Calculated properties

yttrium cobalt tin oxide (Y₂CoSnO₆) [P31m], element: Sn by r²SCAN, initial state alone → mean initial-state estimate of the Sn 3d5/2 binding energy 485.86 eV, range of the initial-state estimates of Sn 3d5/2 over the sites 0.00 eV